Computed values

PBE+D3(BJ) run on W4S7Se [P3m1], +2.4% biaxial strain in the (0001) plane finished: unit cell dimension a = 3.245 Å, c = 24.26 Å, density = 7.798 g/cc, nearest-neighbor distance averaged over all atoms = 2.435 Å, shortest W–neighbor distance in the first coordination shell = 2.419 Å, longest W–neighbour distance in the first coordination sphere = 2.535 Å
r2SCAN meta-GGA run on MnRhGe [P6̄2m] finished: net spin moment = 1.3 μB/atom
GGA-PBE run on Hf₃Ti₄N₇ [R3̄m], under 4 GPa pressure finished: unit cell dimension a = 3.087 Å, c = 52.74 Å, density = 9.441 g/cc, nearest-neighbor distance averaged over all atoms = 2.173 Å, shortest Hf–neighbor distance in the first coordination shell = 2.212 Å, longest Hf–neighbour distance in the first coordination sphere = 2.236 Å
PET-OMAD-S (machine-learned potential) run on InAlCO [P3m1], (0001) plane strained biaxially by -1.2% finished: volume = 13 Å³ per atom
HSEsol run on ScIn₂GaO₆ [P6̄m2], under 4 GPa pressure finished: calculated energy gap = 3.3 eV
PBE+D3(BJ) run on SnGeSiN₄ [Pm], strained +5.4% in shear between [010] and [001] finished: calculated energy gap = 1.4 eV
DFT-LDA run on In2AlAsSb2 [Imm2], -4.5% biaxial strain in the (001) plane (remark: doubtful) finished: strain energy Es = 31.49 meV atom⁻¹
GGA-PBE run on Cs₄TiSe₄ [P4̄3m] finished: average electron effective mass = 1.76 m_0